Simulation summary

| formula | symmetry | system | theory | remark | result |
|---|---|---|---|---|---|
| Ru | P6₃/mmc | Ti-F complex (substitutional Ti and off-center substitutional F on two Ru sites), 96-site supercell, pair separation 3.11 Å, lattice-site separation 2.65 Å, no common host neighbors, F coordinated by 3 Ru | PBEsol on rescaled r²SCAN geometries | the same calculation in r2SCAN missed its lab check on indium's pairs in Cu and Ag; may include binding to the vacancy beside F; the interaction reaches far, so further shells and periodic images may matter | binding energy (positive if they attract) 0.100 eV |
| graphene (free-standing) with a six-atom, single-ring vacancy, plus one Si atom | - | - | rev-vdW-DF2 on r²SCAN+rVV10 geometries | barely checked against measurements | binding energy (at its deepest site, against the free atom, positive if bound) 7.33 eV; energy relative to an adatom on the pristine sheet (at its deepest site) -6.64 eV |
| Cu | Fm3̄m | substitutional Mo-Ti pair (both on Cu sites), separated by 4.41 Å, their lattice sites by 4.37 Å, 2 host atoms adjacent to both, 108-site supercell | PBEsol on rescaled r²SCAN geometries | the same calculation in r2SCAN missed its lab check on indium's pairs in Cu and Ag; the interaction reaches far, so further shells and periodic images may matter | binding energy (positive if they attract) 0.177 eV |
| Mo | Im-3m | H-S pair (interstitial H and S on Mo's site), 108-site supercell, 2.18 Å apart, sharing no host neighbours, H beside 3 Mo | RPBE on rescaled r²SCAN geometries | not checked against measurements | binding energy (positive if they attract) 0.458 eV |
| NiAl | Pm3̄m | F_Ni–O_Ni defect pair, with both F and O off-center,, CsCl-type, 108 sites, relaxed pair distance 2.39 Å, unrelaxed site spacing 4.05 Å, sharing 2 host nearest neighbours, F neighbours 2 Al, O neighbours 4 Al + 1 Ni | RPBE on rescaled r²SCAN geometries | not checked against measurements; may include binding to the vacancies beside the guests; the interaction reaches far, so further shells and periodic images may matter | binding energy (positive if they attract) 0.458 eV |
| Co | Fm3̄m | C_i–C_i defect pair, supercell of 108 sites, d(C–C) = 4.33 Å, no host neighbors in common, CN(C–Co) = 6 each | PBEsol on rescaled r²SCAN geometries | not checked against measurements | binding energy (positive if they attract) -0.041 eV |
| one O atom on free-standing monolayer h-BN with a six-atom hole (one ring) | - | - | RPBE-D3(0) on r²SCAN+rVV10 geometries | barely checked against measurements | binding energy (at its deepest site, against the free atom, positive if bound) 5.53 eV; energy relative to ½ O2 (at its deepest site) -2.64 eV; energy relative to an adatom on the pristine sheet (at its deepest site) -3.92 eV |
| Nb adatom on free-standing O-doped 1H-WSe₂ monolayer (one upper-face Se replaced by O) | - | - | HSE06+rVV10 on r²SCAN+rVV10 geometries | the same calculation in r2SCAN+rVV10 missed its lab check; at its deepest site the atom has taken the place of one W, which it pushed off; a lower state that displaces an atom of the sheet isn't counted | binding energy (at its deepest site, against the free atom, positive if bound) 3.12 eV; energy relative to an adatom on the pristine sheet (at its deepest site) -1.36 eV |